aluminum [#225], cleavage through a sheet of Mo on Al sites in the (111) plane, 3.63 Mo atoms/nm² (1 per 4 primitive surface cells), charge-neutral supercell, cleaved between atomic layers 2.30 Å apart by PBEsol on rescaled r2SCAN geometries (remark: not checked against measurements) -> relaxed work of separation (both faces together) 2.28 J/m²
cobalt [#194], cleavage through a sheet of Cd on Co sites in the (0001) plane, 4.78 Cd atoms/nm² (1 per 4 primitive surface cells), charge-neutral supercell, cleaved between atomic layers 1.98 Å apart by r2SCAN+rVV10 on rescaled PBEsol geometries (remark: not checked against measurements) -> relaxed work of separation (both faces together) 3.48 J/m²